Computed values

crystal, symmetry, case, theory, result
CuBSeS, "Cc, No. 9", electrons, r2SCAN with spin–orbit coupling, thermoelectric power (TEP) at 300 K with doping of 1e+18 per cubic centimetre -393 μV K⁻¹; thermoelectric power (TEP) at 300 K with doping of 1e+19 per cubic centimetre -203 μV K⁻¹; thermoelectric power (TEP) at 300 K with doping of 1e+20 per cubic centimetre -65 μV K⁻¹; thermoelectric power (TEP) at 300 K with doping of 1e+21 per cubic centimetre -40 μV K⁻¹
zinc antimonate, "P4_2/mnm, No. 136", holes, r2SCAN with spin–orbit coupling, thermoelectric power (TEP) at 300 K with doping of 1e+18 per cubic centimetre 738 μV K⁻¹; thermoelectric power (TEP) at 300 K with doping of 1e+19 per cubic centimetre 540 μV K⁻¹; thermoelectric power (TEP) at 300 K with doping of 1e+20 per cubic centimetre 343 μV K⁻¹; thermoelectric power (TEP) at 300 K with doping of 1e+21 per cubic centimetre 152 μV K⁻¹
silver niobium oxide, "Pm-3m, No. 221", holes, HSE06 with spin–orbit coupling, thermoelectric power (TEP) at 300 K with doping of 1e+18 per cubic centimetre 656 μV K⁻¹; thermoelectric power (TEP) at 300 K with doping of 1e+19 per cubic centimetre 458 μV K⁻¹; thermoelectric power (TEP) at 300 K with doping of 1e+20 per cubic centimetre 265 μV K⁻¹; thermoelectric power (TEP) at 300 K with doping of 1e+21 per cubic centimetre 109 μV K⁻¹
ordered Hg0.5Zn0.5Se, "I-42d, No. 122", electrons, HSE06 with spin–orbit coupling, thermoelectric power (TEP) at 300 K with doping of 1e+18 per cubic centimetre -180 μV K⁻¹; thermoelectric power (TEP) at 300 K with doping of 1e+19 per cubic centimetre -58 μV K⁻¹
YBa2O3F, "P4/nmm, No. 129", electrons, HSE06 with spin–orbit coupling, thermoelectric power (TEP) at 300 K with doping of 1e+18 per cubic centimetre -470 μV K⁻¹; thermoelectric power (TEP) at 300 K with doping of 1e+19 per cubic centimetre -275 μV K⁻¹; thermoelectric power (TEP) at 300 K with doping of 1e+20 per cubic centimetre -99 μV K⁻¹; thermoelectric power (TEP) at 300 K with doping of 1e+21 per cubic centimetre -21 μV K⁻¹
CaAl2Si2-type BaMg2As2, P-3m1, electrons, r2SCAN with spin–orbit coupling, thermoelectric power (TEP) at 300 K with doping of 1e+18 per cubic centimetre -525 μV K⁻¹; thermoelectric power (TEP) at 300 K with doping of 1e+19 per cubic centimetre -329 μV K⁻¹; thermoelectric power (TEP) at 300 K with doping of 1e+20 per cubic centimetre -148 μV K⁻¹; thermoelectric power (TEP) at 300 K with doping of 1e+21 per cubic centimetre -41 μV K⁻¹
SnAu2S3, "Cmc2_1, No. 36", electrons, r2SCAN with spin–orbit coupling, thermoelectric power (TEP) at 300 K with doping of 1e+18 per cubic centimetre -528 μV K⁻¹; thermoelectric power (TEP) at 300 K with doping of 1e+19 per cubic centimetre -332 μV K⁻¹; thermoelectric power (TEP) at 300 K with doping of 1e+20 per cubic centimetre -158 μV K⁻¹; thermoelectric power (TEP) at 300 K with doping of 1e+21 per cubic centimetre -47 μV K⁻¹
tolovkite (IrSbS), "P2_13, No. 198", electrons, r2SCAN with spin–orbit coupling, thermoelectric power (TEP) at 300 K with doping of 1e+18 per cubic centimetre -676 μV K⁻¹; thermoelectric power (TEP) at 300 K with doping of 1e+19 per cubic centimetre -478 μV K⁻¹; thermoelectric power (TEP) at 300 K with doping of 1e+20 per cubic centimetre -285 μV K⁻¹; thermoelectric power (TEP) at 300 K with doping of 1e+21 per cubic centimetre -127 μV K⁻¹